Simulation summary

As measured, unstrained SnO2 (rutile, P42/mnm) has a band gap of 3.7 eV (0 K). AM05 gives rutile tin(IV) oxide (under uniaxial strain of -0.5% in the [001] direction) a calculated Eg^dir of 0.350 eV.